Compound & Space group & System & Method & Remark & Result \\
\hline
KCl & - & (110) film, about 9 Å thick, with Cs for the outermost K & PBEsol+D3(BJ) & - & electron affinity χ 0.86 eV \\
RuCuAl4 & I422 & (100) surface, 8.9 Å film & rev-vdW-DF2 & - & theoretical energy band gap 0.00 eV \\
costibite CoSbS & Pmn21 & Ga substituting for Co, 1 in 8 & PBEsol & - & lattice parameter along the a axis 3.626 angstrom; cell parameter along the b axis 4.860 angstrom; unit cell dimension c 5.818 angstrom; average distance from the dopant site to its 6 nearest neighbors 2.558 angstrom; change in cell volume per atom 3.853 % \\
sinoite (Si$_{2}$N$_{2}$O) & - & (010) face, 5.5 Å film & vdW-DF-cx & - & valence band maximum below the vacuum level 6.43 eV \\
InVC$_{2}$ & P3m1 & neutral Li at an interstitial site (Li$_{\mathrm{i}}$), 36-atom cell & PBEsol & - & largest host-atom relaxation distance 0.118 angstrom \\
Cs2Se & Pnma & - & PBEsol & - & theoretical maximum gap around the Fermi energy 1.927 eV; theoretical energy separation between the highest filled and lowest empty states 1.927 eV \\
ordered Mg$_{0.25}$Zn$_{0.75}$Se & P$\bar{4}$3m & - & PBE & - & calculated density 4.561 g/cm3; mean nearest-neighbor separation 2.503 angstrom; lattice parameter along the a axis 5.802 angstrom; mean Zn–neighbor distance (4 nearest neighbors) 2.494 angstrom; mean Mg–neighbor distance (4 nearest neighbors) 2.570 angstrom \\
CoNi$_{3}$Si$_{4}$ & R3 & Si-site Ga (Ga$_{\mathrm{Si}}$) (next to 1 Co, 6 Ni and 6 Si), 1 in 16 & PBE & - & lattice parameter along the a axis 6.354 angstrom; unit cell dimension c 7.796 angstrom; average distance from the dopant site to its 13 nearest neighbors 2.610 angstrom; change in cell volume per atom 0.630 % \\
LaRu$_{2}$P$_{2}$ & I4/mmm & (101) face, 3.8 Å film & PBEsol & - & work function 4.48 eV \\
PbSiC$_{2}$ & R3m & - & PBEsol & - & ΔH$_{f}$ 0.83 eV atom⁻¹ \\
ordered Cd$_{0.125}$Zn$_{0.875}$S & P3m1 & Cd-site Li (Li$_{\mathrm{Cd}}$), 1 in 4 & r²SCAN+D3(BJ)-ATM & doubtful: it includes the strain energy of another functional's geometry & substitution energy -0.16 eV \\
In4AlP4As & R3m & (11-20) surface, 4.1 Å film & PBE & - & electron affinity χ 3.74 eV \\